First-principles data

Ir3Rh5 (110) (No. 123), 9.5-Å-thick slab
functional: HISS
remark: doubtful: it includes the strain energy of another functional's geometry
surface energy σ: 3.13 J/m2